| crystal | space group | method | formation energy [eV atom⁻¹] |
|---|---|---|---|
| ScNb2Si | P4/mmm | DFT-HSE06 | -0.29 |
| SrCdS2O8 | P-3m1 | MACE-MPA-0 (machine-learned potential) | -1.93 |